Calculated properties

formula	case	method	remark	result
pair of neutral K and Hf atoms in vacuum	lowest electronic state found, relative to the separate atoms	scalar-relativistic Hartree-Fock	not checked against measurements	potential energy of interaction with the atoms 0.7 Å apart 590.1 eV; potential energy of interaction with the atoms 0.8 Å apart 362.9 eV; potential energy of interaction with the atoms 0.9 Å apart 229.8 eV
pair of neutral Na and Ga atoms in vacuum	lowest electronic state found, relative to the separate atoms	scalar-relativistic r2SCAN	not checked against measurements	potential energy of interaction with the atoms 0.45 Å apart 926.3 eV; potential energy of interaction with the atoms 0.5 Å apart 682.1 eV; potential energy of interaction with the atoms 0.6 Å apart 395.5 eV; potential energy of interaction with the atoms 0.7 Å apart 243.0 eV; potential energy of interaction with the atoms 0.8 Å apart 146.8 eV; potential energy of interaction with the atoms 0.9 Å apart 88.49 eV
pair of neutral In and Sb atoms in vacuum	lowest electronic state found, relative to the separate atoms	scalar-relativistic Hartree-Fock	not checked against measurements	potential energy of interaction with the atoms 2.4 Å apart 0.535 eV; potential energy of interaction with the atoms 2.6 Å apart -0.183 eV
pair of neutral Xe and Ta atoms in vacuum	lowest electronic state found, relative to the separate atoms	scalar-relativistic ωB97M-V	not checked against measurements; lacks spin-orbit coupling, which matters here	potential energy of interaction with the atoms 1.2 Å apart 141.1 eV; potential energy of interaction with the atoms 1.3 Å apart 97.25 eV; potential energy of interaction with the atoms 1.4 Å apart 67.23 eV; potential energy of interaction with the atoms 1.5 Å apart 46.20 eV; potential energy of interaction with the atoms 1.6 Å apart 31.89 eV; potential energy of interaction with the atoms 1.8 Å apart 15.38 eV
pair of neutral Tc and In atoms in vacuum	lowest electronic state found, relative to the separate atoms	scalar-relativistic LDA	not checked against measurements	potential energy of interaction with the atoms 1.4 Å apart 40.91 eV; potential energy of interaction with the atoms 1.5 Å apart 26.67 eV; potential energy of interaction with the atoms 1.6 Å apart 16.74 eV; potential energy of interaction with the atoms 1.8 Å apart 5.442 eV; potential energy of interaction with the atoms 2 Å apart 0.202 eV; potential energy of interaction with the atoms 2.2 Å apart -1.890 eV
pair of neutral Al and Sr atoms in vacuum	lowest electronic state found, relative to the separate atoms	scalar-relativistic ωB97M-V	not checked against measurements	potential energy of interaction with the atoms 1.1 Å apart 76.45 eV; potential energy of interaction with the atoms 1.2 Å apart 53.12 eV; potential energy of interaction with the atoms 1.3 Å apart 36.90 eV; potential energy of interaction with the atoms 1.4 Å apart 25.86 eV; potential energy of interaction with the atoms 1.5 Å apart 18.41 eV; potential energy of interaction with the atoms 1.6 Å apart 13.35 eV
pair of neutral Ni and Rb atoms in vacuum	lowest electronic state found, relative to the separate atoms	scalar-relativistic CCSD(T)	not checked against measurements	potential energy of interaction with the atoms 0.35 Å apart 4590.1 eV; potential energy of interaction with the atoms 0.4 Å apart 3175.7 eV; potential energy of interaction with the atoms 0.45 Å apart 2284.6 eV; potential energy of interaction with the atoms 0.5 Å apart 1667.8 eV; potential energy of interaction with the atoms 0.6 Å apart 934.3 eV; potential energy of interaction with the atoms 0.7 Å apart 539.9 eV
pair of neutral Lu and Tl atoms in vacuum	lowest electronic state found, relative to the separate atoms	scalar-relativistic CCSD(T)	not checked against measurements	potential energy of interaction with the atoms 0.9 Å apart 516.8 eV; potential energy of interaction with the atoms 1 Å apart 319.5 eV; potential energy of interaction with the atoms 1.1 Å apart 203.7 eV